DFT results

formula, system, functional, remark, harmonic frequency ω [1/cm]
hydroxylated (101) face of α-cristobalite SiO2 with 4.9 OH nm⁻² present as single silanols, "band of the O-H stretch of hydrogen-bonded OH bonded to Si (the 4th highest in wavenumber of 4 such; one mode per cell) at the reacting site before the step Si-O-H* + HfCl4 → Si-O-HfCl3* + HCl (earlier: SiCl4 binds at O-H and loses Cl as HCl, then H2O replaces the grafted group's Cl with OH, releasing HCl (three times)), cell area 1.6 nm²", DFT (PBEsol), such values missed their lab check in r2SCAN+rVV10, 3056